First-principles data

[r²SCAN] NiIr2Zn4 [I4/mmm, no. 139], Mössbauer signal from 193Ir nuclei: ΔE_Q(Ir) = -2.22 mm/s, V_zz(Ir) = -13.0 ×10²¹ V/m², η_Q(Ir) = 0.80
[r2SCAN+rVV10 with dielectric-dependent hybrid r2SCAN band edges] F-43m SiGe(110) on F-43m ZnS(110) (remark: not checked against measurements): ΔE_c (SiGe relative to ZnS) = -0.50 eV
[r2SCAN+rVV10] I-43d Bi4Ge3O12(110) on F-43m CdSe(110): interface separation energy = 0.36 J m⁻²
[r2SCAN with HSE06 band edges] Cu2InGaO4 [P-3m1, no. 164], gallium-on-indium antisite defect, at the chemical potential limit most favorable to the defect (remark: Its formation energy is below zero at every Fermi level, so either the crystal takes up this defect in bulk, or a competing phase that would limit it isn't listed): formation energy in the 0 charge state with the Fermi level at the valence band maximum = -0.48 eV
[HSE06+SOC] BaTeSe [Imm2, no. 44], conduction electrons: (PF/τ)_max (600 K) = 1.5 ×10¹⁰ W/(m K² s)
[HSE06] PbFCl-type YSF, fluorine self-interstitial: (+1/−1) CTL above the VBM = 1.86 eV, (+1/−1) CTL below the CBM = 0.42 eV
[HSE06+SOC] CaPtGe2 [Immm, no. 71], conduction electrons: S at carrier concentration 1e+18 cm⁻³ and T = 600 K = -7 μV K⁻¹, S at carrier concentration 1e+19 cm⁻³ and T = 600 K = -7 μV K⁻¹, S at carrier concentration 1e+20 cm⁻³ and T = 600 K = -7 μV K⁻¹, S at carrier concentration 1e+21 cm⁻³ and T = 600 K = -3 μV K⁻¹
[r²SCAN] Y2Ni2Au [P4/mbm, no. 127]: V_zz(Au) = 25.5 ×10²¹ V/m², η_Q(Au) = 0.00, modulus of the gold nuclear quadrupole coupling e²Qq/h = 338 MHz, maximum gold nuclear quadrupole resonance (NQR) frequency = 169 MHz